Computed values

crystal, symmetry, functional, second-order elastic constant C44 [GPa], isotropic Poisson ratio (VRH), longitudinal wave speed c_L in a polycrystal [km/s], transverse elastic wave velocity in the polycrystal [km/s], Debye temperature from elastic wave velocities [K]
tetragonal LaCaSeS, #99, SevenNet-0 (machine-learned potential), 16.15, 0.307, 4.472, 2.361, 264.7